Cs₂AsNO₆ (space group Pmm2) by PBEsol => volume 18.8 Å3/atom